Within r2SCAN with HSE06 band edges, the point defect O$_\text{P}$ in As3 Be2 P1 Si2 (C2, monoclinic) is found to have a transition level above valence band (+1/0) of 0.56 eV, a transition level below conduction band (+1/0) of 1.04 eV, a transition level above valence band (0/-1) of 1.07 eV and a transition level below conduction band (0/-1) of 0.53 eV.
Within DFT-r2SCAN, the (101) Ge2 La1 Pd2 surface (I4/mmm, tetragonal) (terminated by half a layer of La, with Pd beneath) is found to have a work function of 3.15 eV.